Compound, Symmetry, System, Method, Average volume per atom [Å3/atom]
Ag3LiH4F8, R-3m, under 3 GPa pressure, PBEsol, 11.6
zeta-Nb4C3, -, -, MACE-MPA-0 (machine-learned potential), 12.6